Computed values

According to vdW-DF2, Ta substituting for Nb (Ta_Nb) in tetragonal GaCo₂Nb₂Sb (#122) (1/8 substitution) has a theoretical maximum bandgap in the neighbourhood of the Fermi energy of 0.677 eV and a theoretical E_LUMO − E_HOMO of 0.677 eV.

At the HISS level, orthorhombic ZnSiN2 (Pna21) shows a theoretical maximum bandgap in the neighbourhood of the Fermi energy of 5.751 eV and a theoretical E_LUMO − E_HOMO of 5.751 eV.

According to RS-DDH, tetragonal rubidium tetrachloromanganate(II) (#139) has a theoretical maximum bandgap in the neighbourhood of the Fermi energy of 6.606 eV, a theoretical E_LUMO − E_HOMO of 6.606 eV and a largest local magnetic moment (spin contribution) of 4.607 Bohr magnetons. In the lab, Rb2MnCl4 (I4/mmm) shows an ordered moment of 4.4 μB (tetragonal, for Mn, 4.2 K).

According to PBEsol+D3(BJ), a neutral S vacancy (V_S) (site 3 of 5) in monoclinic In₂S₅ (#9) (cell size N_atoms = 28) has a theoretical maximum bandgap in the neighbourhood of the Fermi energy of 0.918 eV and a theoretical E_LUMO − E_HOMO of 0.918 eV.

At the LAK level, neutral Sr on the Ta site (Sr_Ta) in 6H-Ta₂SrBa₃O₉ (cell size N_atoms = 30) (remark: doubtful: the cell, or its vacuum, may be too small for this result) shows a theoretical maximum bandgap in the neighbourhood of the Fermi energy of 2.338 eV and a theoretical E_LUMO − E_HOMO of 0.584 eV.

According to HSE12, Ba substituting for La (Ba_La) in monoclinic PbLaO₂Cl (#11) (1/6 substitution) has a theoretical maximum bandgap in the neighbourhood of the Fermi energy of 3.493 eV, a theoretical E_LUMO − E_HOMO of 1.098 eV, a total spin magnetic moment of the cell of 1 Bohr magnetons and a largest local magnetic moment (spin contribution) of 0.277 Bohr magnetons.

At the evGW@r2SCAN level, Cl substituting for F (Cl_F) in cubic thallium hexafluorogermanate (#225) (1/24 substitution) shows a theoretical maximum bandgap in the neighbourhood of the Fermi energy of 7.981 eV and a theoretical E_LUMO − E_HOMO of 7.981 eV.

At the PBE0 level, rhombohedral Zn₂Cd₃MgO₆ (#146) shows a theoretical maximum bandgap in the neighbourhood of the Fermi energy of 2.471 eV and a theoretical E_LUMO − E_HOMO of 2.471 eV.

According to r2SCAN+rVV10, a neutral Ca vacancy (V_Ca) in orthorhombic Al₂CaS₂Se₂ (#66) (cell size N_atoms = 56) has a theoretical maximum bandgap in the neighbourhood of the Fermi energy of 3.621 eV and a theoretical E_LUMO − E_HOMO of 0.000 eV.

At the HSE06 level, rhombohedral HgMgS₂ (#166) shows a theoretical maximum bandgap in the neighbourhood of the Fermi energy of 2.508 eV and a theoretical E_LUMO − E_HOMO of 2.508 eV.

According to RS-DDH, Ti substituting for Ga (Ti_Ga) in wurtzite gallium arsenide (1/24 substitution) (remark: doubtful) has a theoretical maximum bandgap in the neighbourhood of the Fermi energy of 1.055 eV. In the lab, undoped GaAs (F-43m) shows a band gap of 1.42 eV (300 K, bulk).

At the HSE06 level, monoclinic TiC₂O₆ (#14) shows a theoretical maximum bandgap in the neighbourhood of the Fermi energy of 3.473 eV and a theoretical E_LUMO − E_HOMO of 3.473 eV.